First-principles data

the trigonal ordered Sc0.25In0.25Al0.5N (11-20) surface (P3m1) (5.0 Å film) was studied in DFT-PBEsol, where its ionization energy equals 4.69 eV. A slab model of the (10-10) surface of Li3YAs2 (about 11 Å thick (on the ordered crystal's own axes), with Ag for the outermost Li) was studied in DFT-PBEsol, where its ionization energy equals 4.85 eV. An atomically thin sheet of monoclinic BaSe2O5 (C2/c) (1 layer) was studied in rVV10, where its ionization energy equals 6.45 eV. the monoclinic Cu2ZrSSeTe (001) surface (C2/m) (21.1 Å film) was studied in DFT-PBEsol, where its ionization energy equals 4.17 eV. Within HSE03, the tetragonal FrLiHgSe2 (100) surface (I-4m2) (4.4 Å film) is found to have an ionization energy of 5.22 eV. Within DFT (LDA), the rhombohedral Y2NiZnO6 (11-20) surface (R-3) (5.4 Å film) is found to have an ionization energy of 6.40 eV. Within BEEF-vdW, the monoclinic Y2PbTe4 (001) surface (C2/m) (6.8 Å film) is found to have an ionization energy of 5.66 eV. An atomically thin sheet of triclinic CuS2C2O6F6 (P-1) (2 layers) was studied in HSE06+D3(BJ), where its ionization energy equals 8.55 eV. Within DFT-PBEsol, the monoclinic RbAgO2 (100) surface (C2/c) (16.3 Å film) is found to have an ionization energy of 5.10 eV. Within MS1, the (110) surface of Fr2PdH6 (Fm-3m) (12.8 Å film) is found to have an ionization energy of 5.25 eV. Within BLYP, the rhombohedral In2Te3 (10-11) surface (R-3c) (9.2 Å film) is found to have an ionization energy of 5.14 eV. A (11-20) film of KScSe2 (about 14 Å thick (on the ordered crystal's own axes), with Cs for the outermost K) was studied in DFT (LDA), where its ionization energy equals 3.64 eV. the orthorhombic ordered Rb0.5K0.5Au (010) surface (Amm2) (4.7 Å film) was studied in DFT-HSE06, where its ionization energy equals 1.89 eV. Within HSE06+D3(BJ), an atomically thin sheet of trigonal As (P-3m1) (1 layer) is found to have an ionization energy of 5.91 eV. The (010) surface of ScIn2N3 (Immm) (4.6 Å film) was studied in DFT (LDA), where its ionization energy equals 4.56 eV. the monoclinic Pb3SnSe4 (010) surface (C2/m) (8.6 Å film) was studied in DFT-PBEsol, where its ionization energy equals 4.52 eV. the trigonal ZnBi2O6 (11-20) surface (P-31m) (10.9 Å film) was studied in DFT-PBEsol, where its ionization energy equals 7.70 eV. Within DFT-r2SCAN, the (11-20) surface of YAgOSe (R-3m) (9.9 Å film) is found to have an ionization energy of 5.17 eV. An atomically thin sheet of monoclinic Nb3ReSe8 (Cm) (1 layer) was studied in HSEsol (remark: doubtful: this k-mesh is coarse for a metal), where its ionization energy equals 5.76 eV. Within DFT-HSE06, the trigonal Sr3P2 (10-10) surface (P-3m1) (17.6 Å film) is found to have an ionization energy of 3.72 eV. Within DFT-r2SCAN, the rhombohedral NiGaF6 (10-10) surface (R-3) (5.6 Å film) is found to have an ionization energy of 9.69 eV. Within HISS, Ir substituting for Rh in a sheet of RhSbS3 (1 in 8) is found to have an ionization energy of 5.88 eV. the orthorhombic CsRb2MgBr5 (100) surface (Immm) (10.5 Å film) was studied in HISS, where its ionization energy equals 6.45 eV. the orthorhombic ScAsSe (001) surface (Pnma) (13.6 Å film) was studied in DFT (LDA), where its ionization energy equals 4.94 eV. the orthorhombic Ag2GeSTe2 (100) surface (Cmc2_1) (13.0 Å film) was studied in DFT-PBEsol, where its ionization energy equals 4.91 eV. A sheet of TiSnPtS6 (R3) (1 layer) was studied in DFT (LDA) (remark: doubtful), where its ionization energy equals 6.69 eV. Within DFT-r2SCAN, the orthorhombic RbNa2Bi (010) surface (Pmmn) (10.8 Å film) is found to have an ionization energy of 2.80 eV. Within PBEsol+D3(BJ), a slab model of the (11-20) surface of ordered InP0.75As0.25 (about 10 Å thick ({110} on the underlying cubic axes)) is found to have an ionization energy of 5.05 eV. Within rVV10, a sheet of LiTlCl4 (C2/m) (2 layers) is found to have an ionization energy of 8.12 eV. Within sX-LDA, the tetragonal Na2CdSnS4 (100) surface (I-4) (6.4 Å film) is found to have an ionization energy of 6.64 eV. the cubic K2YO6I (110) surface (Fm-3m) (11.6 Å film) was studied in DFT-PBEsol, where its ionization energy equals 5.58 eV. Within DFT-PBEsol, the tetragonal ordered CdSe0.5Te0.5 (100) surface (P4/nmm) (8.3 Å film) is found to have an ionization energy of 4.72 eV.